Calculated properties

When NbTi$_2$O$_6$ [P$\bar{3}$1m] is calculated with r²SCAN, the misfit strain for the best simple symmetry-preserving match to SrTiO$_3$(111) is 4.11 %.